Task: estimate the r2SCAN result for Ir2Ni (Pnma).
Answer: lattice constant a 5.293 Å, b 3.756 Å, c-axis length 7.902 Å, calculated density 18.73 g/cm3, mean nearest-neighbour (NN) spacing 2.603 Å and closest atom–atom distance 2.603 Å

Task: estimate the PBEsol result for Ti2Ta3Ge3 (P63/mcm) (remark: doubtful: a reported test of magnetic order or of stability may not show what is said of it).
Answer: DOS within ~0.4 eV of EF 0.792 states/eV per atom

Task: estimate the r2SCAN result for Sr4MnRe3Si4 (I-42m) (remark: not the ground state).
Answer: DOS within ~0.4 eV of EF 0.552 states/eV per atom, spin polarisation of the electronic states near the Fermi level 4.77 %, highest spin moment of any atom 3.652 μB and ΔH_mix relative to SrMnSi (P4/nmm) and SrReSi (P4/nmm) -52.78 meV atom⁻¹

Task: estimate the r2SCAN result for As substituting for N (next to 3 Ca, 2 Hf and 1 Zr) in Ca3HfZr2N6 (C2/m) (1 in 18).
Answer: substitution energy E_sub 3.5 eV

Task: estimate the LDA result for a neutral Se interstitial in Cd8S3Se5 (P3m1) (48-atom cell, from the pure elements) (remark: doubtful: it includes the strain energy of another functional's geometry).
Answer: E_form 1.1 eV

Task: estimate the r2SCAN result for HfTiZr6Pd4 (I4mm).
Answer: bulk modulus K 133 GPa

Task: estimate the r2SCAN+rVV10 result for HfTiCu (P4/nmm).
Answer: average volume per atom 17 A^3/atom

Task: estimate the HSE06 result for In substituting for Ti in B11 TiAg (P4/nmm) (1 in 16).
Answer: DOS within ~0.4 eV of EF 0.329 states/eV per atom

Task: estimate the r2SCAN result for the point defect Ga_Si (site 8 of 8) in Hf3W2Ti3Si8 (Pm) (1 in 16).
Answer: substitution energy E_sub 0.0 eV

Task: estimate the PBEsol result for Pt substituting for Ru in RuAl5 (I4/mcm) (1 in 8).
Answer: substitution energy E_sub -1.0 eV

Task: estimate the r2SCAN result for the point defect Zn_Cu in La2AuCu2 (P4/mbm) (1 in 12).
Answer: lattice constant a 7.569 Å, c-axis length 3.997 Å, average distance from the dopant atom to the nearest neighboring atom 2.490 Å and relative variation of the volume per atom 0.531 %

Task: estimate the HISS+SOC result for Ba3In2As4 (C2/m).
Answer: calculated minimum vertical band gap 1.032 eV

Q: What does HSE06 give for Ca5ZnO6(0 1 0) (C2/m) (10.0 Å film)?
A: The E_surf is 1.4 J/m2.

Task: estimate the r2SCAN result for HfSiGe5C7 (Cm).
Answer: average distance from Si to its 4 nearest neighbors 1.918 Å and average distance from Ge to its 4 nearest neighbors 1.989 Å

Task: estimate the rVV10 result for the point defect Al_Pt in TiPtS4 (P-3m1) (1 in 6).
Answer: DOS within ~0.4 eV of EF 0.290 states/eV per atom

Q: What does rVV10 give for an isolated sheet of bismuth diselenide (C2/m) (3 layers)?
A: The energy of cleavage is 0.6 J/m2.